{"formula": "B-tantala", "case": "Re_Ta", "xc": "DD-RSH-CAM", "distance between Re and its nearest neighbor O in the -1 charge state [Å]": 1.91, "off-center displacement of Re (charge state -1) [Å]": 0.13, "distance between Re and its nearest neighbor O in the -2 charge state [Å]": 1.95, "off-center displacement of Re (charge state -2) [Å]": 0.27, "distance between Re and its nearest neighbor O in the -3 charge state [Å]": 1.97, "off-center displacement of Re (charge state -3) [Å]": 0.34}